Computed values

Task: estimate the r2SCAN meta-GGA result for Fe3NiP2 (space group Pmc21).
Answer: ρλ along the worst axis 35.3 ×10⁻¹⁶ Ω m² and spin polarization of the current -8 %

Task: estimate the r2SCAN meta-GGA result for Ta₃WMo₈ (space group Immm, No. 71).
Answer: ρλ along the worst axis 10.5 ×10⁻¹⁶ Ω m²

Q: What does r2SCAN+rVV10 give for La₈GeTe₄S₃ (space group R-3m, No. 166)?
A: The ρλ along the worst axis is 54.4 ×10⁻¹⁶ Ω m².

Q: What does r2SCAN meta-GGA give for Sr2Pd3AgAs4 (space group P-4m2)?
A: The ρλ along the worst axis is 34.8 ×10⁻¹⁶ Ω m².